At the HSE06 on r²SCAN geometries level, diamond (Fd-3m) with 0.781% of the C atoms replaced by As (1.4×10²¹ cm⁻³) (periodic neutral impurities, r2SCAN lattice of the undoped host, spin-orbit coupling neglected) (remark: not checked against measurements) shows a free electrons per dopant of 1 and a calculated undoped host band gap of 5.295 eV. At the GGA-PBEsol level, Ir on Ta's site in rock-salt TaC [Fm-3m] (remark: not checked against measurements) shows an isotropic elastic dipole (positive for lattice expansion) of -1.9 eV. At the LAK on r²SCAN geometries level, an O atom (bonded to 1 In and 3 Ga; 3.26 Å from the defect) at an O vacancy holding two H (charge +2; as one H on metal and a hydroxyl; the missing O was bonded to 2 Ga and 1 Zn; nearest metals Ga at 1.7 Å, Zn at 2.1 Å, Ga at 2.9 Å, Ga at 3.1 Å and Zn at 3.3 Å) in amorphous In-Ga-Zn-O (In:Ga:Zn = 1:2:1) (remark: such values missed their lab check; a learned potential made the glass; includes a lasting rearrangement of the glass) shows a ¹⁷O QCC (C_Q) of 3.33 MHz. At the r²SCAN+rVV10 level, the band of the O-H stretch of OH bonded to two Hf (one mode per cell) at the reacting site after the step Hf-O-H* + Hf(NMe2)4 → Hf-O-Hf(NMe2)3* + HNMe2 (earlier: HfCl4 binds at O-H and loses Cl as HCl, then H2O replaces the grafted group's Cl with OH, releasing HCl (three times)) on α-cristobalite SiO₂(101) with a single-silanol density of 4.9 nm⁻² (A_cell = 1.6 nm²) (remark: such values missed their lab check in r2SCAN+rVV10; the product may have lower forms) shows a harm. freq. of 3832 1/cm, an anharmonic vibrational frequency in the Morse approximation of 3644 1/cm and a harmonic frequency of the deuterated isotopologue (D replacing H) of 2791 1/cm. At the harmonic transition-state theory on optB88-vdW//rev-vdW-DF2 level, the surface step IrCl₃* + B* → IrCl₂* + BCl* on an Ir(111) slab carrying 21.3 preadsorbed B atoms per nm² (lateral cell area: 1.03 nm²) (remark: the same calculation in rev-vdW-DF2 missed its lab check on clean surfaces' barriers; the surface itself rearranges; it may split as it lands; the saddle has no imaginary mode on a rigid slab; the layer rearranges into a higher form than its reference, and a lower one may exist; the search may have missed a lower arrangement of the layer; the barrier may be too low, as DFT didn't follow the whole path; may be too fast, as any rise to the separated fragments isn't counted) shows a lg(kf/s⁻¹) at 200 °C, site-normalised, unit coverages of 11.5, a lg(kf/s⁻¹) at 300 °C, site-normalised, unit coverages of 11.8 and a lg(kf/s⁻¹) at 400 °C, site-normalised, unit coverages of 12.0. According to r²SCAN+rVV10, the TaC(110)/wz-AlN(0001)/TaC(110) stack in short circuit (8 cation layers, mismatch taken up by straining the rock-salt TaC, abrupt interfaces, no domain walls) (remark: the same calculation in HSE06 missed its lab check; an electrode reconstructed) has a Φn (P pointing away from the interface) of 2.68 eV, a φBn at the interface where P points from the film into the electrode of 2.58 eV, a hole injection barrier at the electrode from which the polarization points away of 2.24 eV and a hole barrier Φh at the interface with positive bound polarization charge of 2.34 eV. At the HSE level, a Sc substitutional on Hf complexed with a F substitutional on O in ZrHfO₄ [Pc] (polar orthorhombic phase, Hf and Zr in alternate (001) planes, charge -1, spin 1/2, on the O site with 2 Hf and 1 Zr at a mean 2.11 Å, about C1 symmetry, nucleus: Hf with 7 O at 2.06 to 2.32 Å, 3.26 Å from the atom with the most spin) (remark: hardly checked against measurements for such a metal; the isotropic part lacks core polarization) shows a Hf-177 isotropic HFCC of -11.8 MHz and a ¹⁷⁷Hf anisotropic hyperfine parameter b (A∥ = a + 2b) of 2.19 MHz. According to r²SCAN, a Li interstitial defect complexed with a Si substitutional on Hf in m-HfO₂ (net charge +1 e) has a net atomic charge from Bader analysis for one O atom 3.0 Å from the center of the defect of -1.34 e, a net atomic charge from Bader analysis for one Hf atom 3.2 Å from the center of the defect of 2.64 e, a net atomic charge from Bader analysis for one Hf atom 3.3 Å from the center of the defect of 2.67 e, a net atomic charge from Bader analysis for one Hf atom 3.4 Å from the center of the defect of 2.64 e, a net atomic charge from Bader analysis for one Hf atom 3.5 Å from the center of the defect of 2.66 e and a net atomic charge from Bader analysis for one Hf atom 3.6 Å from the center of the defect of 2.64 e.